- anatase polymorph of TiO2, (112) film at -3% biaxial strain, space group C2/c, the ideal anatase cell's axes a ≤ b, single domain at 0 K and fixed strain: GGA-PBEsol (remark: the same calculation in r2SCAN+rVV10 missed its lab check) average static permittivity ⟨εs⟩ 46.4, out-of-plane static κ 62.4, static dielectric tensor component εaa 55.4, static permittivity εb 55.4, εc(0) 28.5
- Pca2₁ ZrO2, (001) film at +3% biaxial strain: GGA-PBEsol (remark: not checked against measurements) mean static dielectric constant at fixed strain 30.8, out-of-plane static relative permittivity of the film, strain-clamped 31.0, average ion-clamped dielectric constant ε∞ 5.51, static dielectric constant along the long a axis at fixed strain 24.0, static dielectric constant along b at fixed strain 37.4, static relative permittivity εr along the polar c-axis at constant strain 31.0
- P21/c-phase HfO2 with 6.25% of cation sites Gd, 3.12% of cation sites Ti and 1.56% of O sites vacant to compensate charge, stress-free, one quasi-random Hf29Gd2TiO63 cell: HSE mean static dielectric constant at fixed strain 17.3, lowest principal static dielectric constant at constant strain 15.1, intermediate principal component of the static permittivity tensor (clamped) 17.7, maximum principal value of the clamped static dielectric tensor (constant strain) 19.1
- SrTiO3 (perovskite, 8 f.u. cell, 1 Y in place of Ti, 1 F in place of O), lowest arrangement found, stress-free, space group P1, pseudocubic axes a ≤ b ≤ c, single domain at 0 K and fixed strain: r²SCAN+rVV10 with PBEsol's Born charges and ε∞ (remark: this method missed its lab check; the cell is polar, so this may be a frozen ferroelectric's response; omits the quantum motion that keeps real SrTiO3 non-polar) average static permittivity ⟨εs⟩ 61.1, static dielectric tensor component εaa 74.1, static permittivity εb 61.3, εc(0) 48.0